Computed values

Q: What does HSE06 hybrid DFT give for GeTe in Imm2, #44?
A: The computed smallest direct gap is 0.85 eV.

Task: estimate the r2SCAN meta-GGA result for valentinite (Sb2O3).
Answer: optical permittivity ε_opt 5.07

Task: estimate the HSE06 hybrid DFT result for AgSH in R3m.
Answer: computed bandgap 1.8 eV

Task: estimate the DD-r2SCANH with spin-orbit coupling result for Ga3Cu3SiSe8 in P-4, #81.
Answer: difference between the lowest direct and fundamental band gaps (E_dir − Eg) in DD-r2SCANH 0.00 eV

Task: estimate the r2SCAN meta-GGA result for RbCaI3 in Pnma.
Answer: mh* along the lightest direction 4.07 m_e, largest principal effective mass of holes 5.68 m_e, m*_DOS,h 6.39 m_e, energy separation between the highest and second-highest valence bands at the VBM k-point 0.01 eV, smallest separation ΔE_min to the next band for near-edge hole states 0.00 eV and magnitude of the exchange splitting of the valence band edge 0.00 eV

Q: What does HSE06 hybrid DFT give for SnCu2BaTe4 in Ama2, #40?
A: The computed smallest direct gap is 1.33 eV.

Q: What does r2SCAN meta-GGA give for RbSiH3 in R3m, #160?
A: The mean atomic volume is 21 A^3/atom.

Task: estimate the r2SCAN, of the electrons alone, at long wavelengths result for Rb2Te5 in C2/m, #12.
Answer: refractive index anisotropy (Δn) 1.245 and index of refraction 3.438

Task: estimate the r2SCAN meta-GGA result for Cd2Y in P6/mmm, #191.
Answer: formation energy -0.4 eV/atom

Experimentally, SrAg2GeS4 (tetragonal) has a band gap of 1.73 eV.
Task: estimate the HSE06 hybrid DFT result for SrAg2GeS4 in I222.
Answer: computed bandgap 1.4 eV

Task: estimate the DD-r2SCANH with spin-orbit coupling result for CsBr2Cl in Pnma, #62.
Answer: computed bandgap 4.7 eV

Q: What does r2SCAN meta-GGA give for CuTc7Si13 in Cc, #9?
A: The magnetic moment is 0.0 μ_B/atom.